First-principles data

crystal; case; theory; remark; vertical charge transition level above the Si0.75Ge0.25 VBM (charge -1 → 0) [eV]; E(q = 0, geometry of q = -1) − E(q = 0, relaxed geometry) [eV]; configuration-coordinate difference ΔQ between the 0 and -1 charge states [amu^½ Å]
interstitial H near the interface of SiO2 on Si0.75Ge0.25(001) strained to Si; Si0.75Ge0.25 side of interface 1 at 8.3 Å, 1 Ge + 1 Si bonded (q = +1) and 1 Si bonded (q = -1); HSE06 hybrid DFT; "one site in one model; a metastable level; this method missed its lab check; includes rebonding"; -0.02; 0.27; 7.0